First-principles data

Ga3NPAs in Imm2, #44 / r2SCAN (remark: without LO-TO splitting) / highest zone-center phonon frequency 472 cm⁻¹
PtLiSi in F-43m, #216, (001) in-plane biaxial strain of +3%, no out-of-plane cell relaxation / PBEsol (remark: without LO-TO splitting) / highest zone-center phonon frequency 409 cm⁻¹
TaWMoS6, ultrathin sheet / r2SCAN (remark: without LO-TO splitting) / highest zone-center phonon frequency 421 cm⁻¹
PdNi3Ge2Si2 in Pm, #6 / PET-OMat-S (machine-learned potential) (remark: without LO-TO splitting) / highest zone-center phonon frequency 356 cm⁻¹
MgPb in Pmma, +1.5% biaxial strain in the (001) plane / EAM (force field) (remark: doubtful: it relaxed to a cell whose proportions differ from the given one's by over 8%; without LO-TO splitting) / highest zone-center phonon frequency 185 cm⁻¹
NaLi2H3 in P-3m1, #164, +2% strain along [11-20], no Poisson relaxation / PBEsol (remark: without LO-TO splitting) / highest zone-center phonon frequency 985 cm⁻¹
MgAl2 in Fd-3m, #227, -0.75% (001) biaxial strain / MEAM (force field) (remark: without LO-TO splitting) / highest zone-center phonon frequency 418 cm⁻¹
Hg3ZnS3Se in Pm / PET-MAD-S 1.6+D3(BJ) (machine-learned potential) (remark: without LO-TO splitting) / highest zone-center phonon frequency 297 cm⁻¹